DFT-r2SCAN predicts that Rh₄GeSb₃ (Pm, No. 6) has a d_NN(Rh–Ge) of 2.45 Å and a d_NN(Rh–Sb) of 2.56 Å.

DFT-r2SCAN gives SrMg (C2/m, No. 12) a d_NN(Mg–Mg) of 3.09 Å and a d_NN(Sr–Mg) of 3.70 Å.

r2SCAN+rVV10 gives CuBrCl (Cmc2₁, No. 36) a d_NN(Cu–Cl) of 2.29 Å and a d_NN(Cu–Br) of 2.41 Å.

r2SCAN+U gives CaMg₁₄CrO₁₆ (Pmmm, No. 47) a d_NN(Cr–O) of 2.01 Å, a d_NN(Mg–O) of 2.02 Å and a d_NN(Ca–O) of 2.14 Å.

DFT-r2SCAN predicts that EuMoON₂ (P1, No. 1) has a d_NN(Mo–N) of 1.76 Å, a d_NN(Mo–O) of 1.95 Å and a d_NN(Eu–O) of 2.40 Å.

DFT-r2SCAN gives La₄Pd₁₂Al (Im3̄m, No. 229) a d_NN(Pd–Al) of 2.47 Å, a d_NN(Pd–Pd) of 2.82 Å and a d_NN(La–Pd) of 3.04 Å.

DFT-r2SCAN predicts that C40 niobium digermanide has a d_NN(Ge–Ge) of 2.66 Å and a d_NN(Nb–Ge) of 2.69 Å.

r2SCAN+U gives SrLaTiO₄ (Aem2, No. 39) a d_NN(Ti–O) of 1.98 Å, a d_NN(La–O) of 2.32 Å and a d_NN(Sr–O) of 2.41 Å.

DFT-r2SCAN gives Fe₁₃Si₂ (P1̄, No. 2) a d_NN(Fe–Fe) of 2.44 Å and a d_NN(Fe–Si) of 2.44 Å.

r2SCAN+rVV10 gives AgHgBrF2 (P21/m) a d_NN(Hg–F) of 2.20 Å, a d_NN(Ag–F) of 2.36 Å and a d_NN(Hg–Br) of 2.53 Å.

DFT-r2SCAN predicts that HfPt₂ (Cmcm, No. 63) has a d_NN(Hf–Pt) of 2.71 Å and a d_NN(Pt–Pt) of 2.73 Å.

DFT-r2SCAN gives AgAsOF₄ (P2₁/c, No. 14) a d_NN(As–F) of 1.74 Å, a d_NN(As–O) of 1.81 Å and a d_NN(Ag–O) of 2.36 Å.

DFT-r2SCAN gives AmTa₃O₉ (P2₁/m, No. 11) a d_NN(Ta–O) of 1.84 Å and a d_NN(Am–O) of 2.42 Å.

r2SCAN+rVV10 gives GdDyH₂I₄ (P6̄m2, No. 187) a d_NN(Dy–H) of 2.31 Å, a d_NN(Gd–H) of 2.31 Å, a d_NN(Dy–I) of 3.12 Å and a d_NN(Gd–I) of 3.14 Å.

r2SCAN+rVV10 predicts that RbScSnTe₃ (P2₁/m, No. 11) has a d_NN(Sn–Te) of 2.82 Å, a d_NN(Sc–Te) of 2.89 Å and a d_NN(Rb–Te) of 3.60 Å.

DFT-r2SCAN gives SrMg₁₆Al₁₂ (R3m, No. 160) a d_NN(Al–Al) of 2.65 Å, a d_NN(Mg–Al) of 2.79 Å, a d_NN(Mg–Mg) of 3.05 Å and a d_NN(Sr–Mg) of 3.13 Å.